Simulation summary

compound  symmetry  system  method  remark  result
In5NP3As  Imm2  -1% uniaxial strain along [100]  r2SCAN  -  first-shell N bond distance (max.) 2.283 Å; mean transverse normal strain 0.304 %
In3GaN2As2  Cm  -0.5% biaxial strain in the (010) plane  r2SCAN  -  first-shell N bond distance (max.) 2.262 Å; strain along the (010) plane normal 0.348 %
Sc2InGaN4  Amm2  -  r2SCAN  -  first-shell N bond distance (max.) 2.167 Å
CdN6  C2  +2.4% uniaxial strain along [100]  r2SCAN  -  first-shell N bond distance (max.) 1.199 Å; mean transverse normal strain -0.362 %
Al3NP2  Imm2  at 10 GPa  HSE06  -  first-shell N bond distance (max.) 1.969 Å; ΔV/V -7.229 %
N  P-1  -  r2SCAN+D3(BJ)  doubtful  first-shell N bond distance (max.) 1.093 Å
ScInAl2N4  C2/m  at 2 GPa  r2SCAN  -  first-shell N bond distance (max.) 2.264 Å; ΔV/V -0.847 %
Li5NBr2  Immm  at 12 GPa  r2SCAN  -  first-shell N bond distance (max.) 1.851 Å; ΔV/V -22.80 %
Al2NP  Pmc21  -4.5% uniaxial strain along [010]  r2SCAN  -  first-shell N bond distance (max.) 1.972 Å; mean transverse normal strain 1.220 %
Cr4N  Cmmm  at 7.5 GPa  r2SCAN  -  first-shell N bond distance (max.) 1.917 Å; ΔV/V -2.412 %
CuC2N3  Cmcm  +1% biaxial strain in the (001) plane  HSE06+D3  -  first-shell N bond distance (max.) 1.280 Å
Sc2ZrN3  Immm  -0.5% uniaxial strain along [010]  r2SCAN  -  first-shell N bond distance (max.) 2.276 Å; mean transverse normal strain 0.098 %
wurtzite-derived Mg2SbN3  Cmc21  -0.8% uniaxial strain along [001]  r2SCAN  -  first-shell N bond distance (max.) 2.159 Å; mean transverse normal strain 0.213 %
GaAlN2  Pmmn  -  r2SCAN  -  first-shell N bond distance (max.) 2.118 Å
MoN2F4  P-1  -  r2SCAN+rVV10  -  first-shell N bond distance (max.) 1.093 Å
Ba2N2F  C2/c  +1% biaxial strain in the (001) plane  r2SCAN  -  first-shell N bond distance (max.) 1.284 Å; strain along the (001) plane normal -0.660 %